{"formula": "gas-phase protonolysis CpIn + HI → InI + CpH", "xc": "CCSD(T)//ωB97X-D3(BJ)", "remark": "the same calculation in ωB97M-V missed its lab check on activation energies; its basis overbinds saddles with such heavy atoms, so the barrier is probably too low", "activation enthalpy at 298 K relative to the separated reactants on the singlet surface [kJ/mol]": 40.6}
{"formula": "gas-phase ligand exchange between RuOF4 and SiH2I2 to form RuOF3I and SiH2FI", "xc": "CCSD(T)//ωB97X-D3(BJ)", "remark": "not checked against measurements; its basis overbinds saddles with such heavy atoms, so the barrier is probably too low", "activation enthalpy at 298 K relative to the separated reactants on the singlet surface [kJ/mol]": 9.8}
{"formula": "the gas-phase silylation CuI + SiH2Cl2 → Cu(SiHCl2) + HI", "xc": "ωB97M-V//ωB97X-D3(BJ)", "remark": "not checked against measurements; the saddle lies below the separated products", "activation enthalpy at 298 K relative to the separated reactants on the singlet surface [kJ/mol]": 90.9}
{"formula": "protolytic elimination of HCl from GeCl4 + CH3CH2OH to form GeCl3OCH2CH3 in the gas phase", "xc": "CCSD(T)//ωB97X-D3(BJ)", "remark": "the same calculation in ωB97M-V missed its lab check on activation energies; its basis overbinds saddles with such heavy atoms, so the barrier is probably too low", "activation enthalpy at 298 K relative to the separated reactants on the singlet surface [kJ/mol]": 64.4}
{"formula": "the gas-phase ligand exchange WH2(CH3)4 + SiH4 → WH3(CH3)3 + SiH3CH3", "xc": "CCSD(T)//ωB97X-D3(BJ)", "remark": "not checked against measurements; part of the path wasn't followed, so the barrier may be higher; its basis overbinds saddles with such heavy atoms, so the barrier is probably too low", "activation enthalpy at 298 K relative to the separated reactants on the singlet surface [kJ/mol]": 37.5}
{"formula": "protolytic elimination of HF from MoOF4 + H2O2 to form MoO(OOH)F3 in the gas phase", "xc": "PBE0-D3(BJ)//ωB97X-D3(BJ)", "remark": "the same calculation in ωB97M-V missed its lab check on activation energies", "activation enthalpy at 298 K relative to the separated reactants on the singlet surface [kJ/mol]": 30.2}
{"formula": "gas-phase ligand exchange between Si(CH3)3(OCH3) and Al(CH3)3 to form Si(CH3)4 and Al(CH3O)(CH3)2", "xc": "r2SCAN-D4//ωB97X-D3(BJ)", "remark": "not checked against measurements", "activation enthalpy at 298 K relative to the separated reactants on the singlet surface [kJ/mol]": 41.6}
{"formula": "gas-phase oxidative insertion of Rh(Me-amd)(CO) into HF to form RhH(Me-amd)F(CO)", "case": "Me-amd: N,N'-dimethylacetamidinate", "xc": "r2SCAN-D4//ωB97X-D3(BJ)", "remark": "the same calculation in ωB97M-V missed its lab check on activation energies", "activation enthalpy at 298 K relative to the separated reactants on the singlet surface [kJ/mol]": -27.3}